First-principles data

r2SCAN+rVV10 predicts that Bi3O2S3(001) (I4/mmm) has a specific surface energy of 0.30 J/m^2.

r2SCAN predicts that Ni2ZnGe2(0001) (P-3m1) (spin polarisation off) has a specific surface energy of 1.12 J/m^2.

r2SCAN gives the (21-30) surface of Er3Rh2In3 (P-62m) a specific surface energy of 1.24 J/m^2.

r2SCAN predicts that Ag16InGa15Se24S8(110) (P1) has a specific surface energy of 0.40 J/m^2.